DFT results

At the DFT (r2SCAN) level, tetragonal Yb2Cu2In (P4/mbm, tetragonal) shows a d_NN(Cu–Cu) of 2.43 Å, an Yb–Cu nearest-neighbor distance of 2.87 Å and a Cu–In nearest-neighbor distance of 2.97 Å.
According to DFT (r2SCAN), CuInTeO6 (P42nm) has a mean combined spin moment of each Cu atom and the polarization it induces of 1.92 μB.
At the DFT (r2SCAN) level, monoclinic Sc4Pt2Ga5 (P2/m, monoclinic) (remark: metallic, and in good metals electrons carry most of the heat) shows a Pugh's ratio B/G of 1.94, a longitudinal wave speed c_L of 4.61 km/s, a shear sound velocity of 2.55 km/s, a mean sound velocity v_m of 2.84 km/s, a Debye temp. of 321 K and a lower limit of lattice thermal conductivity of 0.78 W/(m K).
According to DFT (r2SCAN), Sc3Zr2Ag3 (Immm) has a second-order elastic constant C11 of 126 GPa, a second-order elastic constant C12 of 67.0 GPa, a second-order elastic constant C13 of 77.1 GPa, a second-order elastic constant C22 of 141 GPa, a second-order elastic constant C23 of 55.8 GPa and a second-order elastic constant C33 of 111 GPa.